First-principles data

LaPd2Ge2 (I4/mmm), -4.5% uniaxial strain along [001] / SevenNet-l3i5 (machine-learned potential) / volume: 19.8 Å³/atom